First-principles data

formula & case & functional & closest molybdenum–arsenic distance, charge state +1 [Å] & Δr(Mo) from the lattice site, q = +1 [Å] & closest molybdenum–arsenic distance, charge state 0 [Å] & Δr(Mo) from the lattice site, q = 0 [Å] & closest molybdenum–arsenic distance, charge state -1 [Å] & Δr(Mo) from the lattice site, q = -1 [Å] \\
\hline
gallium monoarsenide & point defect $\mathrm{Mo_{Ga}}$ & DFT-HSE06 & 2.45 & 0.11 & 2.48 & 0.06 & 2.41 & 0.00 \\